Computed values

We ran vdW-DF3-opt1 on Hg(Ga) in cubic RuCoGaGe (space group F-43m, #216) (on 1 of 8 sublattice sites) (remark: doubtful: it includes the strain energy of another functional's geometry) and found that its substitution energy E_sub is 2.00 eV.
When trigonal MgLaPt2Al2 (space group P-3m1, #164) is calculated with MACE-MPA-0 (machine-learned potential) (remark: without LO-TO splitting), the highest optical phonon frequency at Γ is 309 cm⁻¹.
We ran PBEsol on the (001) triclinic Cu3Nb2O8 surface (space group P-1, #2) (5.8 Å thick film) (remark: not the ground state; doubtful) and found that its work function φ is 6.28 eV.
We ran r2SCAN on the (10-10) hexagonal TiCoAl surface (space group P6_3/mmc, #194) (10.8 Å thick film) and found that its mean nearest-neighbor separation is 2.379 Å, its separation of the film's two opposite outermost atomic planes is 9.444 Å and its min. internuclear distance is 2.105 Å.
We ran AM05 on CsCl-type PdCu and found that its DOS within ~0.4 eV of E_F is 1.143 states/eV per atom.
We ran r2SCAN on orthorhombic HfSnGe2O8 (space group Cmmm, #65) and found that its calculated energy gap is 2.56 eV.
When V(Au)^{×} in monoclinic Ba8Au2AgP (space group P2/m, #10) (24-atom supercell, elemental reference states) is calculated with PBEsol, the formation energy E_f is 1.51 eV.
We ran PBEsol on the (010) orthorhombic Ca2MnO4 surface (space group Pbam, #55) (4.6 Å thick film) and found that its valence band maximum below the vacuum level is 3.83 eV.
We ran r2SCAN on the (110) monoclinic PdAu2Sn2Sb2 surface (space group C2/m, #12) (3.9 Å thick film) and found that its work function φ is 4.40 eV.
When the (010) monoclinic Pb5SnTe6 surface (space group C2/m, #12) (20.4 Å thick film) is calculated with PBEsol, the CBM depth below vacuum is 4.12 eV.
We ran HSE03 on the (101) tetragonal Ba3Mg2 surface (space group P4/mmm, #123) (16.8 Å thick film) and found that its DOS within ~0.2 eV of E_F is 1.077 states/eV per atom.
We ran HSE06 on the (11-20) surface of LaPt4CuGa2 (space group R-3m) (8.5 Å film) and found that its calculated energy gap is 0.00 eV.
We ran r2SCAN on As(Ge) (site 4 of 4) in triclinic Ge4C (space group P-1, #2) (on 1 of 24 sublattice sites) and found that its substitution energy E_sub is 0.23 eV.
When a neutral Ge-on-Se antisite (next to 3 In and 1 Sn) in SnGeIn4Se8 (space group R3m) (28-atom cell) is calculated with PBEsol, the average outward breathing displacement of the defect's nearest neighbours is -0.117 Å and the largest displacement of a host atom is 0.353 Å.
When Nb(V) in orthorhombic VRuPtNi (space group Pmmm, #47) (on 1 of 8 sublattice sites) is calculated with PET-OMat-S (machine-learned potential), the substitution energy E_sub is -0.23 eV.
We ran WC on the (010) monoclinic Ag2Cr2SiS6 surface (space group C2/m, #12) (15.4 Å thick film) (remark: not the ground state) and found that its valence band maximum below the vacuum level is 4.98 eV.
When Ge(Bi) in rhombohedral CsLiTlBi (space group R3m, #160) (on 1 of 8 sublattice sites) is calculated with PBEsol, the calculated largest energy gap near the Fermi level is 0.246 eV and the calculated E_LUMO − E_HOMO is 0.000 eV.
When Si(In) (site 8 of 8) in triclinic Mg2In4Ga (space group P1, #1) (on 1 of 16 sublattice sites) is calculated with r2SCAN, the substitution energy E_sub is 0.88 eV.
When the (110) cubic RhNiCuZn surface (space group F-43m, #216) (10.2 Å thick film) is calculated with r2SCAN, the mean nearest-neighbor separation is 2.472 Å, the separation of the film's two opposite outermost atomic planes is 8.408 Å and the min. internuclear distance is 2.413 Å.
We ran PET-OMat-S (machine-learned potential) on monoclinic Fe2InGa3Se8 (space group C2, #5) and found that its aggregate shear-wave velocity V_S is 1.984 km/s and its Debye temperature (elastic) is 222.3 K.
When a neutral C interstitial in TiV3O6 (space group R3m) (30-atom cell, from the pure elements) is calculated with PBEsol (remark: doubtful), the formation energy E_f is 5.03 eV.
We ran MVS on the (001) rock-salt NpS surface (5.4 Å thick film) and found that its DOS within ~0.2 eV of E_F is 0.354 states/eV per atom, its spin polarisation of the electronic states near the Fermi level is -14.46 % and its maximum local spin moment is 3.911 Bohr magnetons.
We ran HSE06 on Mg4Sn3GeN8 (space group P1) and found that its cell volume per atom is 13.3 A^3/atom.
When Ti(Nb) (site 2 of 2) in monoclinic MgGeNb2O8 (space group Cm, #8) (on 1 of 8 sublattice sites) is calculated with r2SCAN (remark: doubtful: the run may have ended in a false, metastable or unconverged electronic or spin state), the net spin magnetic moment per cell is 0.010 Bohr magnetons.